Simulation summary

1. zirconium tin sulfide (ZrSnS4), nanosheet: DFT-PBE electron affinity (EA) 6.32 eV
2. BiSbTe3, nanosheet, +4.5% in-plane biaxial strain: DFT-PBE electron affinity (EA) 5.02 eV
3. thallium gallium disulfide, nanosheet: DFT (LDA) (remark: doubtful) electron affinity (EA) 5.44 eV
4. molybdenum ditelluride, nanosheet: PW91 electron affinity (EA) 3.89 eV
5. ordered GeS0.5Se0.5, nanosheet, +1% in-plane biaxial strain: DFT-PBEsol electron affinity (EA) 3.43 eV
6. ordered MoS0.5Se1.5, nanosheet, -0.8% in-plane biaxial strain: HSE06@PBE (remark: doubtful) electron affinity (EA) 3.67 eV
7. zirconium nitride bromide, nanosheet: DFT (LDA) electron affinity (EA) 5.00 eV
8. bismuth telluroiodide, nanosheet, -0.75% in-plane biaxial strain: DFT-PBE (remark: doubtful) electron affinity (EA) 4.05 eV
9. ordered Cd0.5Mg0.5Cl2, nanosheet, +1.6% in-plane biaxial strain: DFT-PBE electron affinity (EA) 3.89 eV
10. GeBi2Te4, nanosheet: DFT-PBEsol electron affinity (EA) 4.23 eV
11. tin platinum selenide (SnPtSe4), nanosheet: optB88-vdW electron affinity (EA) 4.83 eV
12. HfSSe, nanosheet: PW91 electron affinity (EA) 5.05 eV
13. germanium monosulfide, nanosheet, uniaxial strain ε_yy = +0.8%, y in-plane and ⊥ shortest lattice vector: DFT-PBE electron affinity (EA) 3.24 eV
14. indium gallium selenide (In5GaSe6), nanosheet: optB86b-vdW (remark: doubtful) electron affinity (EA) 4.56 eV
15. AlBSb2, nanosheet: DFT (r2SCAN) electron affinity (EA) 4.09 eV
16. SnO, sheet, +2.25% uniaxial strain in its plane, at right angles to a shortest lattice vector: DFT (LDA) electron affinity (EA) 2.72 eV